{"compound": "CoPd2", "space_group": "I4/mmm", "method": "r2SCAN", "unscreened plasma energy of free electrons [eV]": 6.53, "least unscreened plasma energy over polarisations [eV]": 5.80, "lowest plasmon [eV]": 8.24, "plasmonic quality −ε1/ε2 at 633 nm": 0.58, "sunlight absorbed by an opaque piece [%]": 29, "daylight through a 10 nm film [%]": 20}
{"compound": "MnNiPdPt", "space_group": "Pmmm", "method": "r2SCAN", "unscreened plasma energy of free electrons [eV]": 5.92, "least unscreened plasma energy over polarisations [eV]": 5.86, "sunlight absorbed by an opaque piece [%]": 37, "daylight through a 10 nm film [%]": 17, "width of hyperbolic range [eV]": 0.00, "mean interband ε2 from 800 to 2500 nm": 30}
{"compound": "Sr2Pt6GeP", "space_group": "Pmmn", "method": "r2SCAN", "unscreened plasma energy of free electrons [eV]": 3.38, "least unscreened plasma energy over polarisations [eV]": 3.05, "lowest plasmon [eV]": 12.04, "sunlight absorbed by an opaque piece [%]": 41, "daylight through a 10 nm film [%]": 27, "width of hyperbolic range [eV]": 0.00}
{"compound": "Pr2Ni2Cd", "space_group": "P4/mbm", "method": "r2SCAN", "unscreened plasma energy of free electrons [eV]": 3.45, "least unscreened plasma energy over polarisations [eV]": 3.28, "lowest plasmon [eV]": 9.34, "plasmonic quality −ε1/ε2 at 633 nm": 0.21, "sunlight absorbed by an opaque piece [%]": 36, "daylight through a 10 nm film [%]": 22}
{"compound": "TiPdAgAl", "space_group": "F-43m", "method": "r2SCAN", "unscreened plasma energy of free electrons [eV]": 3.36, "lowest plasmon [eV]": 13.18, "interband onset [eV]": 0.31, "sunlight absorbed by an opaque piece [%]": 49, "daylight through a 10 nm film [%]": 33, "mean interband ε2 from 800 to 2500 nm": 32}
{"compound": "Y3Zn11", "space_group": "Immm", "method": "r2SCAN", "unscreened plasma energy of free electrons [eV]": 4.23, "least unscreened plasma energy over polarisations [eV]": 3.63, "lowest plasmon [eV]": 13.23, "plasmonic quality −ε1/ε2 at 633 nm": 0.46, "sunlight absorbed by an opaque piece [%]": 36, "daylight through a 10 nm film [%]": 24}
{"compound": "BaCu9Ge4", "space_group": "I4/mcm", "method": "r2SCAN", "unscreened plasma energy of free electrons [eV]": 3.27, "least unscreened plasma energy over polarisations [eV]": 3.04, "lowest plasmon [eV]": 14.85, "plasmonic quality −ε1/ε2 at 633 nm": 0.22, "sunlight absorbed by an opaque piece [%]": 38, "daylight through a 10 nm film [%]": 19}
{"compound": "Fe2MnAl", "space_group": "P4/mmm", "method": "r2SCAN", "unscreened plasma energy of free electrons [eV]": 3.80, "least unscreened plasma energy over polarisations [eV]": 3.38, "lowest plasmon [eV]": 18.53, "plasmonic quality −ε1/ε2 at 633 nm": 0.21, "sunlight absorbed by an opaque piece [%]": 39, "daylight through a 10 nm film [%]": 22}